First-principles data

quaternary Heusler MnFeCoGa [F-43m, No. 216] by r²SCAN → volume 12.0 Å³/atom
Cs2Mg2Zn6As3P3 [Fmm2, No. 42], ordered, space group Fmm2, 57% unlike pairs by r²SCAN → volume 23.1 Å³/atom
Fe3Co4Ni5 [P4/mmm] by PBEsol → volume 10.7 Å³/atom
U2Nb [P6/mmm, No. 191] by PET-MAD-S 1.6 (machine-learned potential) → volume 18.8 Å³/atom
LiCu2InTiSe4 [P-42m, No. 111] by HSE06 → volume 26.0 Å³/atom
Y3Sc3Al2N8 [R3m, No. 160] by PBEsol → volume 11.6 Å³/atom
HfTiN2O [I4mm, No. 107] by PBEsol → volume 15.6 Å³/atom
Ga2GeTe4 [I-4m2, No. 119] by r²SCAN → volume 27.4 Å³/atom
AgAlSiTe4 [I-4], +1.6% uniaxial strain along [001] by LAK → volume 33.2 Å³/atom
HfTiS2Se2 [P2/m, No. 10] by vdW-DF2 → volume 24.8 Å³/atom
MgMnCoPt [F-43m, No. 216] by MACE-MPA-0 (machine-learned potential) → volume 14.1 Å³/atom
Fe2Ni [Immm, No. 71] by r²SCAN (remark: doubtful: it relaxed to a cell whose proportions differ from the given one's by over 8%) → volume 11.5 Å³/atom